| formula | symmetry | system | theory | remark | result |
|---|---|---|---|---|---|
| otherwise H-terminated Ge(110) | - | reaction I* + H* → HI(g) (recombinative desorption) at two bonded surface atoms (Ge-I and Sn-H), 1.36 nm² cell | RPBE//r²SCAN+rVV10 | r2SCAN+rVV10 missed its lab check on barriers | reaction barrier 1.29 eV; barrier for the back reaction of the adsorbed products 0.11 eV; maximum uphill energy along the full pathway through desorption, from any state to any later one 1.29 eV |
| the reaction CH3CC* → CH2CC* + H* on Al-terminated D023-ZrAl3(110) | - | - | harmonic transition-state theory on optB88-vdW//rev-vdW-DF2 | the same calculation in rev-vdW-DF2 missed its lab check on barriers | log10 kf(200 °C) in s⁻¹ 1.9; log10 kf(300 °C) in s⁻¹ 3.7; log10 kf(400 °C) in s⁻¹ 5.1; log10 of the backward rate constant in site⁻¹ s⁻¹ at 300 °C and unit coverages 3.8 |
| alpha-quartz GeO2 | - | B_Ge defect, charge -1, C2 symmetry, local vibrational mode: the highest of 4, in a phonon gap | DFT (r2SCAN) | its lab check passed, but had no case like this | vibrational frequency in the harmonic approximation 799 cm-1; harmonic vibrational frequency with the defect's ¹¹B replaced by ¹⁰B 815 cm-1 |
| HF2⁻ attack on the phosphosilicate glass (PSG) model cluster PO(OH)2-OPO(OH)2 in water with rupture of the P–O bond | - | 3 further explicit waters, etchant at 1 mol/L, associative path | ωB97M-V/C-PCM//B3LYP-D4 | this method missed its lab check | Gibbs energy of activation at 25 °C taken as the largest increase from the reactants or any preceding minimum 88.6 kJ mol⁻¹; common logarithm of the transition-state theory (TST) rate per bond per second in 1 molar etchant at 25 °C -2.7 |
| gas-phase dissociative ionization e⁻ + Cu(nacnac)(OH2) → Cu(OH2) + nacnac⁺ (rearranged) + 2 e⁻ | - | nacnac: N,N'-dimethyl-2,4-pentanediiminato | PBE0-D3(BJ)//ωB97X-D3(BJ) | not checked against measurements | thermochemical threshold at 0 K 7.85 eV |
| pristine TiN (100) facet | - | surface Ti atom (bonded to H and 5 N; 0.1 Å above the adsorbate-free surface's top heavy atom) beside the adsorbed product of the step H2S → SH* + H* (H2S dissociates at a bond to H), coverage 0.86 per nm² | RPBE ΔSCF on r²SCAN+rVV10 geometries | its lab check passed, but had no case like this; the product may have lower forms | Ti 2p3/2 BE shift from the substrate signal 0.19 eV |
| normal Ga–O bond near the interface of SiO2 with the polar faces of GaN | - | 0.0 Å into the GaN from interface 1, the Ga face, (0001), of GaN against SiO2, total charge 0, reaction: Ga-O + H2O → Ga-OH + H-O | DFT (r2SCAN) | one path at one site in one model; the end is hardly a minimum; only H's modes are counted, with one too many at the saddle; not checked against measurements | zero-point energy of the transition state minus that of the reactant state, with hydrogen -0.094 eV; zero-point vibrational energy (ZPVE) correction to the forward barrier height, deuterium case -0.067 eV; ZPE(transition state) − ZPE(final state) for hydrogen -0.043 eV; zero-point vibrational energy correction to the reverse activation barrier, deuterium isotope -0.030 eV; reaction-energy shift from zero-point motion for ¹H -0.051 eV; ZPE correction to the reaction energy (D) -0.036 eV |
| a single Na adatom on bare α-quartz SiO2(0001), closed by siloxane bridges | - | - | transition-state theory on r²SCAN+rVV10 | this method missed its lab check on barriers; the search for paths was incomplete; a saddle lies slightly off the traced path; the prefactor is assumed, and may be tenfold off | single-path hopping rate in the most favorable direction at 25 °C 2.9e+11 s⁻¹ |
| rutile O2Ti | P4_2/mnm | nearest-neighbor Al_Ti–Ga_Ti pair, charge -1, spin 1/2, about C1 symmetry, nucleus: O with 3 Ti at 1.94 to 1.98 Å, 2.73 Å from the atom with the most spin, mean of 2 alike | hybrid DFT (HSE06) | this charge is never the stable one | ¹⁷O isotropic hyperfine coupling constant -2.94 MHz; ¹⁷O anisotropic hfi parameter (A∥ − a)/2 -3.30 MHz; ¹⁷O quadrupolar coupling constant CQ 1.89 MHz; asymmetry parameter η 0.66; spin density integrated over the atom's Voronoi cell 0.017 electrons; site-projected net spin of p character (PAW sphere) 0.015 electrons |
| fluorinated m-HfO2(001) with 7.6 bridging F/nm² | - | Si atom (bonded to 2 N and 2 C) of intact adsorbed SiMe2(NMe2)2, coverage 0.95 per nm² | HSE06 ΔSCF on r²SCAN+rVV10 geometries | not checked against measurements; one of several forms of this termination; the surface is metastable, as it has a lower form | ΔEb(Si 2p3/2) vs. gas-phase (CH3)2Si[N(CH3)2]2 (Si bonded to 2 N and 2 C) 0.76 eV |
| amorphous Al3O3N | - | reaction Al-O + H2 → Al-H + H-O of one molecule with one Al-O bond, at one 1.84 Å bond picked as typical, with the attacked Al bonded to 3 O and 1 N, and the leaving O to 3 Al at angles of 112° and 141° to the bond | PBE0-D3(BJ) on r²SCAN+rVV10 geometries | a learned potential made the glass | calculated Eg(Γ) before the molecule arrives 5.61 eV |
| hexagonal B2Ta | P6/mmm | Sb_i diffusion | DFT (r2SCAN) | not checked against measurements; the ideal crystal is unstable in this method | migration barrier within the (001) plane 1.96 eV; upper bound on the barrier to 3D long-range migration, Em 4.81 eV; dissolution energy of Sb at the rate-limiting saddle point (reference: bulk antimony) 16.37 eV |